Computed values

[HSE06+D3(BJ)] Ti₂SiPTe₂ (P4̄m2): volume = 18 Å³/atom
[r2SCAN+D3(BJ)] C₇H₆As₂ (P2₁), on the lattice of C7H6P2: electron effective mass = 1.86 m_e